Simulation summary

Crystal & Symmetry & Method & Tuned short-range Fock exchange fraction α [%] & Spread of the Wannier function used for tuning [Å²] \\
\hline
clinopyroxene MgGeO3 & C2/c & an optimally tuned hybrid (PBE-based) & 32.2 & 0.86 \\
tetragonal Hg$_{2}$CdZnS$_{4}$ & I-42m, no. 121 & an optimally tuned hybrid (PBE-based) & 27.4 & 2.47 \\
tetragonal CuGaSnSe$_{4}$ & I-4, no. 82 & an optimally tuned hybrid (PBE-based) & 28.9 & 2.39 \\
stannite-type CuZn$_{2}$InSe$_{4}$ & - & an optimally tuned hybrid (PBE-based) & 32.4 & 2.81 \\
YBO3 & Cmcm & an optimally tuned hybrid (PBE-based) & 32.1 & 1.21 \\
tetragonal Ga$_{2}$TeSe$_{2}$ & I4$_{1}$md, no. 109 & an optimally tuned hybrid (PBE-based) & 34.8 & 2.94 \\
tetragonal Ag$_{2}$CdSiTe$_{4}$ & I-4, no. 82 & an optimally tuned hybrid (PBE-based) & 32.1 & 3.33 \\
K2PdC2 & P-3m1 & an optimally tuned hybrid (PBE-based) & 27.1 & 1.46 \\
KIn5S8 & Cm & an optimally tuned hybrid (PBE-based) & 24.8 & 2.49 \\
tetragonal Sr$_{2}$HfO$_{4}$ & P4$_{2}$/ncm, no. 138 & an optimally tuned hybrid (PBE-based) & 26.5 & 1.27 \\
orthorhombic CsMgAlF$_{6}$ & Imma, no. 74 & an optimally tuned hybrid (PBE-based) & 47.3 & 0.58 \\
orthorhombic Ca$_{3}$TeSe$_{2}$ & Immm, no. 71 & an optimally tuned hybrid (PBE-based) & 40.0 & 2.91 \\
zinc blende ZnS & - & an optimally tuned hybrid (PBE-based) & 31.5 & 2.07 \\
chalcopyrite magnesium germanium phosphide & - & an optimally tuned hybrid (PBE-based) & 22.9 & 2.95 \\
Cu3PS4 & Pmn21 & an optimally tuned hybrid (PBE-based) & 24.1 & 3.52 \\
rhombohedral ZnGaAsS & R3m, no. 160 & an optimally tuned hybrid (PBE-based) & 27.4 & 3.23 \\
trigonal InGeTe$_{3}$ & P-31m, no. 162 & an optimally tuned hybrid (PBE-based) & 22.3 & 7.00 \\
Cu2BeGeTe4 & I-4 & an optimally tuned hybrid (PBE-based) & 29.6 & 3.12 \\
monoclinic Ba$_{2}$Ge$_{3}$O$_{8}$ & C2/m, no. 12 & an optimally tuned hybrid (PBE-based) & 26.1 & 1.16 \\
orthorhombic BaYAgTe$_{3}$ & Cmcm, no. 63 & an optimally tuned hybrid (PBE-based) & 35.4 & 3.20 \\
Zn3Ti2O7 & Cmc21 & an optimally tuned hybrid (PBE-based) & 21.3 & 1.11 \\
cubic rubidium aluminate (RbAlO$_{2}$) & Fd-3m, no. 227 & an optimally tuned hybrid (PBE-based) & 34.0 & 1.88 \\
cubic copper(I) tetracyanoborate (CuBC$_{4}$N$_{4}$) & P-43m, no. 215 & an optimally tuned hybrid (PBE-based) & 24.5 & 1.67 \\
monoclinic Ca$_{2}$Ge$_{3}$O$_{8}$ & C2/m, no. 12 & an optimally tuned hybrid (PBE-based) & 28.2 & 0.91 \\